Ag4CaAs2 in R-3m / PET-OMat-S (machine-learned potential) / lowest optical phonon frequency at Γ (imaginary shown as negative) 48.57 cm^-1